{"formula": "low-density a-InGaZnO4 (ρ = 5.53 g/cm³)", "case": "O atom (bonded to 1 In, 1 Ga and 1 Zn; 3.25 Å from the defect) at interstitial H (charge +1; as a hydroxyl; nearest metals Zn at 2.5 Å, Ga at 2.7 Å, In at 2.8 Å, Zn at 2.9 Å and Zn at 3.0 Å)", "xc": "DFT (r2SCAN)", "remark": "not checked against measurements; a learned potential made the glass; without the cell's charged background, about 0.2 eV higher per unit of positive charge; with the core hole its sign may differ", "ΔE_B(O 1s, initial state) with respect to the pristine-film O average [eV]": -0.08, "initial-state oxygen 1s core-electron binding energy minus that of the same atom without the defect [eV]": 0.03}